Compound	Space group	Method	Result
HfO8Si2Sn	No. 35	DD-RSH-CAM	calculated VBM–CBM gap 5.9 eV
Y4CuIr3	Im-3m	optB88-vdW	electronic density of states near the Fermi level (within about 0.4 eV) 0.499 states/eV per atom